Computed values

chalcopyrite CdSnAs2 in I-42d by r²SCAN+rVV10 -> ΔEf -0.18 eV atom⁻¹; vs measured: formation enthalpy = -60.7 kJ/mol
Bi2SbTe4 in R-3m by r²SCAN+rVV10 -> ΔEf -0.14 eV atom⁻¹